First-principles data

With LDA, we obtain for PdPt3Ge2Si2 in Pm, no. 6 ((001)-plane biaxial strain: +2.4%, cell clamped out of plane) a density of states within about 0.2 eV of the Fermi energy of 0.276 states/eV per atom.
With GGA-PBE, we obtain for HgSbS2 in R-3m, no. 166 a density of states within about 0.2 eV of the Fermi energy of 0.510 states/eV per atom and a ⟨vF⟩ of 6.107 10⁵ m/s.
Calculations on TiCrCSi in R3m, no. 160 (cell parameters taken from TiMoCSi) with AM05 yield a density of states within about 0.2 eV of the Fermi energy of 0.890 states/eV per atom and a ⟨vF⟩ of 2.323 10⁵ m/s.
With r²SCAN, we obtain for NaCuHg in P-6m2, no. 187 (remark: doubtful) a density of states within about 0.2 eV of the Fermi energy of 0.272 states/eV per atom and a ⟨vF⟩ of 10.28 10⁵ m/s.